SrCo2ZrO6 (P4/mmm) by DFT (r2SCAN) (remark: doubtful) => DOS within ~0.2 eV of E_F 0.131 states/eV per atom
ordered Sc0.5Ga0.5N (R-3m) by MACE-MPA-0 (machine-learned potential) => ΔE_f -0.99 eV atom⁻¹